First-principles data

transition-state theory on HSE06-D3(BJ)//r²SCAN+rVV10 (no better than guessing on published processes) run on Si0.5Ge0.5(100)-(2×1), with one Cl on each dimer atom versus amorphous SiO2 with 4.1 OH per nm², initial uptake of PCl3 with no inhibitor, precursor partial pressure 10 Pa (remark: r2SCAN+rVV10 missed its lab check on sticking probabilities; first steps on ideal surfaces, not a film's selectivity; one patch of a glass that a learned potential made; the limits are for a further step that takes 1 s or no time; the slab has a lower form; this approach missed its lab check on selectivity) finished: lower limit of log10 of the uptake rate on Cl-terminated SiGe over that on SiO2 (400 °C) = -11.7, lower limit of log10 of the uptake rate on Cl-terminated SiGe over that on SiO2 (500 °C) = -11.9, lower limit of log10 of the uptake rate on Cl-terminated SiGe over that on SiO2 (600 °C) = -12.1, upper limit of log10 of the uptake rate on Cl-terminated SiGe over that on SiO2 (400 °C) = -6.8, upper limit of log10 of the uptake rate on Cl-terminated SiGe over that on SiO2 (500 °C) = -5.9, upper limit of log10 of the uptake rate on Cl-terminated SiGe over that on SiO2 (600 °C) = -5.3
DFT (r2SCAN) run on Al3Ni in Pnma, orthorhombic, Al on Ni's site paired with one Ni vacancy (remark: not checked against measurements; a lower path may exist) finished: migration volume (along c) = 7.8 Å³, Vineyard attempt frequency (along c) = 85 THz, magnitude of the saddle's imaginary frequency (along c) = 3.6 THz
HSE06 on r²SCAN+rVV10 geometries run on (Sc,Ta)-codoped Hf0.5Zr0.5O2 in the non-polar Pbcn phase, with Sc on 6.25% and Ta on 6.25% of cation sites, zero stress, one Hf14Zr14Sc2Ta2O64 special quasirandom structure (SQS) (remark: not checked against measurements) finished: theoretical band gap (counting any defect levels) = 5.8 eV
r²SCAN+rVV10 run on Ag(111) surface carrying 20.8 adsorbed chlorine atoms per nm², with no termination before adsorption, reaction 1/2 Cl2(g) → Cl(surface), 0.86 nm² slab cell (remark: this method missed its lab check; a rebuilt layer, which a real surface needn't reach) finished: mean reaction energy (from zero up to this coverage) = -1.41 eV, mean reaction energy (from 13.9 per nm² up to this coverage) = -1.18 eV
LAK + Boltzmann transport with a constant mean free path run on Ta5Sb4 in I4/m, tetragonal, r²SCAN geometry (remark: the same calculation in r2SCAN missed its lab check) finished: apparent carrier density from the size of the mean Hall coefficient at 295 K = 1.47 ×10²² cm⁻³, Hall mobility at 295 K per nm of mean free path = 1.64 cm²/(V s)
DFT (r2SCAN) run on B-doped (11-21)[1-100] symmetric tilt GB in hcp Ru, lowest-energy site, one solute atom per 0.84 nm² finished: shortest B-Ru distance from the solute = 1.95 Å, Bader charge of the B solute = -0.04 e, Voronoi volume of the B solute = 8.8 Å³
ωB97M-V//r²SCAN+rVV10 run on Si(nPr)Cl3 adsorbed on amorphous Si3N4 with 4.3 NH2 and 4.3 NH per nm², non-dissociative adsorption, θ = 0.86 nm⁻² (remark: not checked against measurements; one small patch, and a learned potential made the glass; the surface is metastable, as it has a lower form) finished: adsorption energy (negative if bound) = -0.75 eV
r²SCAN+rVV10 run on amorphous organosilicate dielectric (SiCOH) containing one -CH3 group per silicon atom (simulated as Si22C22O33H66), one NH3 molecule, at one supercell's bottleneck, with a closest H–H contact of 1.97 Å and its centre 1.61 Å from the nearest atom of the empty host (remark: not checked against measurements; the glass is a bond-switching model; one of the path's saddles is unconfirmed, so the barrier may be too low; a lower path may be missing; the top is approximate, as no saddle converged) finished: barrier to permeation (highest point of the easiest path through the glass, relative to the free gas) = -0.03 eV, barrier to diffusion (highest point of the easiest path through the glass, relative to the lowest site) = 0.40 eV, zero-point correction to the barrier to permeation = 0.07 eV
RPBE-D3//r²SCAN+rVV10 run on H2O on the bare In0.5Ga0.5As(110) surface, non-dissociative adsorption, θ = 0.69 nm⁻² (remark: the same calculation in r2SCAN+rVV10 missed its lab check; the alloy is an ordered stand-in) finished: adsorption energy (negative if bound) = -0.68 eV
r²SCAN+rVV10 run on HfCp(NMe2)3 adsorbed on diamond(100)-(2×1), with one H on each dimer atom, coverage 0.99 per nm², intact (remark: not checked against measurements) finished: adsorption energy (negative if bound) = -0.78 eV
HSE06 on r²SCAN geometries run on a-InGaZnO4 at a low density of 5.53 g/cm³, In atom (bonded to 6 O; 3.96 Å from the defect) at an O vacancy holding one H (charge -1; as H on metal; the missing O was bonded to 1 In and 2 Zn; nearest metals Zn at 1.2 Å, In at 1.9 Å, Zn at 2.1 Å, Ga at 3.1 Å and Zn at 3.7 Å) (remark: such values missed their lab check, which had only other elements; a learned potential made the glass; metals trap two of the electrons, and in HSE06 such forms are almost never as stable as charge +1; includes a lasting rearrangement of the glass) finished: quadrupole coupling C_Q of ¹¹⁵In = 118 MHz
DD-RSH-CAM run on cubic BAs, Ru substitutional on B (RuB) finished: zero phonon line (hole capture at charge 0) = 0.94 eV
LAK ΔSCF on r²SCAN geometries run on amorphous In-Ga oxide (In:Ga = 1:5), O atom (of a hydroxyl; neighbours Ga at 1.83 Å (which has 4 O), Ga at 2.16 Å (4 O); H at 0.976 Å; 0.98 Å from the defect) at an O vacancy holding two H (charge +2; as one H on metal and a hydroxyl; the missing O was bonded to 3 Ga; nearest metals Ga at 2.0 Å, Ga at 2.2 Å, Ga at 2.6 Å, Ga at 3.2 Å and Ga at 3.4 Å) (remark: a learned potential made the glass; without the cell's charged background, about 0.2 eV higher per unit of positive charge) finished: core-level O 1s binding-energy shift (relative to its element's mean in the defect-free film) = 0.91 eV
hybrid DFT (HSE06) run on low quartz (SiO2), N substitutional on O neighboring a C substitutional on O (NO–CO), charge 0, spin 1/2, about C1 symmetry, nucleus: N with 1 C at 1.45 Å and 2 Si at 1.75 to 1.76 Å, part of the defect, 1.45 Å from the atom with the most spin finished: net p spin on the atom (in its PAW sphere) = 0.107 electrons
detailed balance with unit sticking on r²SCAN+rVV10//rev-vdW-DF2 run on NO adsorbed on the Co/Si termination of CoSi2(110) (remark: the same calculation in rev-vdW-DF2 missed its lab check on binding energies) finished: log10 of the desorption rate constant in s⁻¹ (200 °C) = -5.7, log10 of the desorption rate constant in s⁻¹ (300 °C) = -2.0, log10 of the desorption rate constant in s⁻¹ (400 °C) = 0.6
PBEsol + Boltzmann transport run on LuNi4B in P6/mmm, hexagonal (remark: the same calculation in r2SCAN missed its lab check) finished: phonon-limited resistivity at 373 K (along a) = 34.3 μΩ cm, phonon-limited resistivity at 373 K (along c) = 12.9 μΩ cm, phonon-limited resistivity at 373 K (averaged over directions) = 22.1 μΩ cm